We ran binary-encounter-Bethe (BEB) theory on Hartree-Fock orbitals with an ωB97M-V threshold on gaseous CHF2 (name: difluoromethyl radical) (remark: not checked against measurements) and found that its total electron-impact ionization cross section at 10 eV is 0.00269 Å², its total electron-impact ionization cross section at 12 eV is 0.0931 Å², its total electron-impact ionization cross section at 15 eV is 0.223 Å², its total electron-impact ionization cross section at 20 eV is 0.533 Å², its total electron-impact ionization cross section at 30 eV is 1.65 Å² and its total electron-impact ionization cross section at 50 eV is 3.02 Å².
When gaseous TiF2(OH) (name: difluoro(hydroxo)titanium) is calculated with binary-encounter-Bethe (BEB) theory on Hartree-Fock orbitals with an ωB97M-V threshold (remark: not checked against measurements; Hartree-Fock's electronic state may differ from DFT's), the total electron-impact ionization cross section at 10 eV is 0.0328 Å², the total electron-impact ionization cross section at 12 eV is 0.109 Å², the total electron-impact ionization cross section at 15 eV is 0.271 Å², the total electron-impact ionization cross section at 20 eV is 1.18 Å², the total electron-impact ionization cross section at 30 eV is 3.20 Å² and the total electron-impact ionization cross section at 50 eV is 5.27 Å².
When gaseous MgF(NH2) (name: amidofluoromagnesium) is calculated with binary-encounter-Bethe (BEB) theory on Hartree-Fock orbitals with an ωB97M-V threshold (remark: not checked against measurements), the total electron-impact ionization cross section at 10 eV is 0.103 Å², the total electron-impact ionization cross section at 12 eV is 0.402 Å², the total electron-impact ionization cross section at 15 eV is 0.872 Å², the total electron-impact ionization cross section at 20 eV is 2.15 Å², the total electron-impact ionization cross section at 30 eV is 3.97 Å² and the total electron-impact ionization cross section at 50 eV is 5.55 Å².
We ran binary-encounter-Bethe (BEB) theory on Hartree-Fock orbitals with an ωB97M-V threshold on gaseous GaMe2(tBu) (name: (tert-butyl)dimethylgallium) (remark: not checked against measurements) and found that its total electron-impact ionization cross section at 10 eV is 0.284 Å², its total electron-impact ionization cross section at 12 eV is 0.838 Å², its total electron-impact ionization cross section at 15 eV is 2.35 Å², its total electron-impact ionization cross section at 20 eV is 6.86 Å², its total electron-impact ionization cross section at 30 eV is 13.3 Å² and its total electron-impact ionization cross section at 50 eV is 18.7 Å².
When gaseous NiF(acac) (name: (acetylacetonato)fluoronickel) is calculated with binary-encounter-Bethe (BEB) theory on Hartree-Fock orbitals with an ωB97M-V threshold (remark: not checked against measurements; its ionization threshold is unsure; Hartree-Fock's electronic state may differ from DFT's), the total electron-impact ionization cross section at 10 eV is 0.111 Å², the total electron-impact ionization cross section at 12 eV is 0.411 Å², the total electron-impact ionization cross section at 15 eV is 1.10 Å², the total electron-impact ionization cross section at 20 eV is 3.73 Å², the total electron-impact ionization cross section at 30 eV is 8.61 Å² and the total electron-impact ionization cross section at 50 eV is 13.6 Å².